DFT results

| compound | symmetry | functional | computed least direct gap [eV] |
|---|---|---|---|
| tetragonal Li2CaSiO4 | I-42m | HSE06 | 7.79 |
| GeO | P212121 | HSE06 | 1.70 |
| tetragonal PbGeO4 | I4_1/a | HSE06 | 1.24 |
| FeIn8(PF6)7F6 | P1 | HSE06 | 3.09 |